First-principles data

amorphous SiO2 with 4.1 Si-CH3 per nm², surface Si atom (bonded to 3 O, and to F of the adsorbate; 1.2 Å below the adsorbate-free surface's top heavy atom) beside reacted hexafluorobutadiene (split into C5H3F5 (with CH3 from the slab, with no bond to the surface) and F (on Si)), coverage 0.69 per nm² by r²SCAN on r²SCAN+rVV10 geometries (remark: one small patch, and a learned potential made the glass; other products may be lower) => ground-state partial charge on Si from Bader analysis 3.23 e, atoms-in-molecules (AIM) charge on Si with the core vacancy present and its charge counted 3.50 e